Computed values

Q: What does r²SCAN give for YRh4Ge6 [I-42m, no. 121]?
A: The resistivity at 300 K is 65.0 μΩ cm.

Q: What does r²SCAN give for Zr2PdCu3In2 [P-4m2]?
A: The resistivity at 300 K is 19.0 μΩ cm.